Computed values

short-circuited Rh(111)/Hf<sub>0.5</sub>Zr<sub>0.5</sub>O<sub>2</sub>(111)/Rh(111) capacitor with the film in the ferroelectric Pca2_1 phase, 6 cation planes thick, ordered alloy, fcc Rh strained to fit the film, abrupt single-domain model, polarization counted from cubic fluorite, with 1/2 O removed and 1/2 N added for each outermost cation at its top interface, at the top electrode
functional: r2SCAN+rVV10
remark: this method missed its lab check; includes any change in the interface's bonding
change in the interfacial barrier E<sub>C</sub> − E<sub>F</sub> on ferroelectric switching (P away from minus toward the electrode): 0.15 eV
effective screening length: 0.021 Å

(001)-oriented polar orthorhombic Hf<sub>0.5</sub>Zr<sub>0.5</sub>O<sub>2</sub> (space group Pca2_1) between short-circuited titanium-terminated TiN(111) electrodes, 8 cation planes thick, ordered alloy, rock-salt TiN strained to fit the film, single domain, polarization counted from cubic fluorite, with Al in place of all the outermost cations and 1/2 O removed for each outermost cation at its top interface, at the bottom electrode
functional: LDA on r2SCAN+rVV10 geometries
remark: the same calculation in r2SCAN+rVV10 missed its lab check; an interface reacted; includes any change in the interface's bonding
change in the interfacial barrier E<sub>C</sub> − E<sub>F</sub> on ferroelectric switching (P away from minus toward the electrode): 0.44 eV

a shorted capacitor of polar (Pca21) ZrO2 (001) between W-ended WN(0001) electrodes, 8 cation planes thick, NiAs-type WN strained to fit the film, abrupt single-domain model, polarization counted from cubic fluorite
functional: RPBE on r2SCAN+rVV10 geometries
remark: the same calculation in r2SCAN+rVV10 missed its lab check; the electrode is strained by up to 6.8%; includes any change in the interface's bonding
change in the interfacial barrier E<sub>C</sub> − E<sub>F</sub> on ferroelectric switching (P away from minus toward the electrode): -0.22 eV

capacitor at V = 0 (film: wurtzite Al<sub>0.67</sub>Sc<sub>0.33</sub>N (0001), both electrodes: TiN (111) with Ti termination), 8 cation planes thick, ordered alloy with zigzag chains of the rarer cation, rock-salt TiN strained to fit the film, single domain, with In in place of all the outermost cations at its top interface, at the bottom electrode
functional: r2SCAN+rVV10
remark: this method missed its lab check; the electrode is strained by up to 5.6%; an interface reacted; includes any change in the interface's bonding
change in the interfacial barrier E<sub>C</sub> − E<sub>F</sub> on ferroelectric switching (P away from minus toward the electrode): -1.18 eV
effective screening length: -0.049 Å